Computed values

r2SCAN ΔSCF on r2SCAN+rVV10 geometries predicts that a surface Cu atom (bonded to 9 Cu, and to In of the adsorbate; level with the adsorbate-free surface's top heavy atom; one of 3 alike) beside intact adsorbed InCp on bare (111)-oriented copper surface (adsorption density 1.14 nm⁻²) (remark: its lab check passed, but had no case like this) has a Cu 2p3/2 core-level binding energy relative to EF (calibrated against one experimental peak) of 932.86 eV, a ΔBE(Cu 2p3/2) vs. the substrate peak of 0.06 eV, a Cu 2p3/2 XPS shift due to initial-state effects, measured from the substrate's own peak of 0.01 eV and a final-state relaxation term in BE(Cu 2p3/2) − BE(substrate Cu 2p3/2) of 0.05 eV.

RPBE//r2SCAN+rVV10 predicts that the reaction AlMe2* → AlMe* + Me* (further dissociation; following AlMe3 → AlMe2* + Me*; the grafted Al is bonded to two Si of the surface) on unpassivated Si(100) with a p(2×2) buckled-dimer reconstruction (in-plane supercell area of 1.18 nm²) (remark: not checked against measurements) has an activation energy of 0.64 eV and a reverse activation energy of 1.29 eV.

r2SCAN on HSE06 geometries gives Sr on Hf's site next to interstitial Cu in monoclinic HfO2 in P21/c (charge +2, spin 1/2, about C1 symmetry, nucleus: Cu with 4 O at 1.81 to 1.83 Å and 2 Hf at 2.58 to 2.59 Å, part of the defect, 3.7 Å from the atom with the most spin) (remark: transition-metal guests' couplings missed their lab check) a Fermi contact contribution to the ⁶³Cu hyperfine coupling of -0.70 MHz and an axial hyperfine parameter b of copper-63 (A∥ = a_iso + 2b) of -0.32 MHz.

r²SCAN gives the 11 O atoms (those within 4 Å of the defect) at an O vacancy (charge +2; the missing O was bonded to 3 In and 1 Ga; nearest metals In at 2.3 Å, Ga at 2.4 Å, In at 2.5 Å, In at 3.2 Å and Ga at 3.5 Å) in In-Ga-O in the amorphous phase (In:Ga at. ratio 2:1) (remark: not checked against measurements; a learned potential made the glass; without the cell's charged background, about 0.2 eV higher per unit of positive charge) an average O 1s XPS binding-energy shift (initial-state approximation, referenced to the same atoms without the defect) of 0.30 eV.

LAK ΔSCF on r2SCAN geometries predicts that a random atom in amorphous In-Ga-Zn oxide (In:Ga:Zn = 2:3:1) (defect-free) (remark: not checked against measurements; a learned potential made the glass) has an avg. ΔBE(Zn 2p) (4 sites bonded to 5 O, vs. mean Zn BE of the defect-free film) of 0.12 eV.

rev-vdW-DF2 predicts that the band of the C-H stretch of CH bonded to Al and two C (mixed with the C-H stretch of CH bonded to two C; one mode per cell) at the reacting site after the step RuCp2 → Ru(C5H5)* + C5H5* on Al(111) with no preadsorbed species (in-plane cell area of 1.1 nm²) (remark: the product may have lower forms) has a mean internuclear distance r of the bonds taking part in the stretch of 1.094 angstrom.

r2SCAN molecular dynamics gives one impact of a neutral 15 eV Ar atom on free-standing single-layer hexagonal BN (incident along the normal, on a line that passes 0.71 Å from B at the top and 0.73 Å from N at the top, slab at 0 K, at the moment of the greatest force on the projectile) (remark: one trajectory, not a mean) a force on the bombarding species of 16.9 eV/Å, a d(projectile–nearest B) of 1.70 angstrom, an instantaneous penetration depth of the projectile from the topmost host atom (negative above it) of -1.39 angstrom and an instantaneous projectile kinetic energy of 4.23 eV.

r2SCAN+rVV10 predicts that one Pt atom on free-standing monolayer 1H-MoS2 with one S vacancy in the upper face, at 4% biaxial tension (at the transition state for passing through) has a structural deformation energy of the sheet of 2.95 eV.

RPBE//rev-vdW-DF2 gives the reaction of gaseous HfCl₄ with 3 SiH₄(g) to give solid HfSi, 2 SiCl₂(g) and 6 H₂(g) (remark: this method missed its lab check, putting depositions too far uphill) an electronic reaction energy ΔEr of 3.81 eV, a ΔrG at 200 °C, pi = 1 bar for every gas of 1.31 eV, a ΔrG at 300 °C, pi = 1 bar for every gas of 0.84 eV and a ΔrG at 400 °C, pi = 1 bar for every gas of 0.36 eV.

LAK on r2SCAN geometries gives beryllium-doped SiGe (F-43m) with a dopant concentration of 3.7×10²⁰ atoms/cm³ (1.56% of the silicon replaced) (non-SOC calculation, ordered alloy host at its undoped r2SCAN lattice constants, periodic neutral impurity array) (remark: not checked against measurements) a doping-induced shift of the lowest sublevel of the split valence band edge of -0.488 eV, a VBM spectral weight (lowest split component) of 9 %, a dopant-induced energy shift of the second-lowest-lying state split from the valence-band edge of 0.128 eV and a spectral weight of the second-lowest sublevel of the split valence band edge of 91 %.

GGA-PBEsol gives Ca-substituted wurtzite ZnO (25% cation-site substitution) ((0001) thin film under -2% biaxial strain, one quasirandom Zn₃₆Ca₁₂O₄₈ supercell) (remark: not checked against measurements) a unit-cell parameter a of 3.298 angstrom and a unit-cell dimension along the c axis of 5.381 angstrom.

r²SCAN gives an O atom (neighbours Zn at 1.95 Å (which has 4 O), In at 2.10 Å (6 O), In at 2.12 Å (6 O), Zn at 2.34 Å (5 O)) in In-Zn-O in the amorphous phase (In:Zn at. ratio 1:1) (quenched sample no. 5, free of defects) (remark: not checked against measurements; a learned potential made the glass) an initial-state O 1s binding energy relative to the average for oxygen in the defect-free film of -0.11 eV.